Computed values

r2SCAN predicts that orthorhombic K12Ir4O17 (Pmm2) has a density of 4.29 g/cm³, an energy above competing phases of 14 meV/atom and a cohesive energy of 3.99 eV/atom.